Simulation summary

DFT-HSE06 predicts that K2Zn2AsSb in P-6m2 has an atomic volume of 29.4 A^3/atom.
SCAN+rVV10 gives Hf4Ga2CN in P-3m1 (on the lattice of Ti4Ga2CN) a density of states N(E) averaged over approximately EF ± 0.2 eV of 0.305 states/eV per atom.
SevenNet-l3i5 (machine-learned potential) predicts that La2PTe in R-3m has a lowest zone-center optical phonon frequency (negative if imaginary) of 85.21 cm⁻¹.
r2SCAN+D3(BJ) predicts that hafnium zirconium tin selenide (Hf2ZrSnSe8) in P3m1 has a lowest zone-center optical phonon frequency (negative if imaginary) of 14.95 cm⁻¹.